Calculated properties

| formula | symmetry | case | theory | mean Fermi velocity [×10⁵ m/s] |
|---|---|---|---|---|
| yttrium rhodium germanide (Y2Rh3Ge) | R-3m | r2SCAN-relaxed structure | r²SCAN + SOC | 5.16 |